Within PBEsol+D3(BJ), the (110) surface of AgAlTe2 (I-42d) (6.6 Å film) (remark: doubtful: it includes the strain energy of another functional's geometry) is found to have a surface energy γ of 0.58 J/m².